First-principles data

| crystal | symmetry | functional | remark | formation energy from the elements [eV per atom] | expt. |
|---|---|---|---|---|---|
| Zr4ZnGa | I422 | LDA | doubtful: it includes the strain energy of another functional's geometry | -0.33 | - |
| Y2AuO2 | I4/mmm, no. 139 | r2SCAN | - | -2.86 | - |
| Sc2ZrAuCu2Al3 | Amm2, no. 38 | PBEsol | - | -0.54 | - |
| LiCuInGaTe4 | I-4, no. 82 | WC | doubtful: it includes the strain energy of another functional's geometry | -0.37 | - |
| Ba2SrSnO | P4/mmm, no. 123 | SevenNet-0 (machine-learned potential) | - | -1.48 | - |
| SrTiO3 | R-3c, no. 167 | TPSS | - | -3.23 | SrTiO3 (cubic, Pm-3m): formation enthalpy = -1670.7 kJ/mol, or -3.4631 eV/atom (298 K) |
| SrGa4S7 | C2/c, no. 15 | PBEsol | - | -0.95 | - |
| NiAuIn | Imma | BLYP | - | -0.18 | - |
| Fr2SeS2 | Cmc21 | PET-MAD-S 1.6+D3(BJ) (machine-learned potential) | - | -0.99 | - |
| Rb2NaRhI4Br2 | C2/m, no. 12 | r²SCAN+D3(BJ) | - | -1.40 | - |
| Ba2MgCd3Ge4 | C222 | PBEsol | - | -0.43 | - |
| WTiN | P2/m | r²SCAN+SOC | - | -0.76 | - |
| Al2B4AsP5 | Cm, no. 8 | LDA | doubtful: it includes the strain energy of another functional's geometry | -0.19 | - |
| Ta3NbAsSb3 | Cm, no. 8 | HSE06 | doubtful: it includes the strain energy of another functional's geometry | -0.27 | - |
| Ga2GeS | R-3m | LDA | - | -0.21 | - |
| MgPt3O6 | Cmmm, no. 65 | LDA | doubtful: it includes the strain energy of another functional's geometry | -1.31 | - |
| Sr3Sc2O5Te | P4/mmm, no. 123 | N12 | - | -2.84 | - |
| ZrMo3CN | Imm2 | HSE06 | doubtful: it includes the strain energy of another functional's geometry | -0.37 | - |
| Ru5Ge | P-3m1, no. 164 | r2SCAN | - | 0.25 | - |
| PbZn3Te4 | R3m, no. 160 | WC | doubtful: it includes the strain energy of another functional's geometry | -0.28 | - |
| rutile TiO2 | - | vdW-DF-cx | - | -3.40 | formation enthalpy = -944 kJ/mol (rutile, 298 K) |
| TaVPd2Al2 | P-4m2 | MACE-MPA-0 (machine-learned potential) | - | -0.11 | - |
| Ga3Pt2 | P-3m1, no. 164 | r2SCAN | - | -0.64 | - |
| MoVW2 | F-43m | PET-OMAD-S (machine-learned potential) | - | -0.09 | - |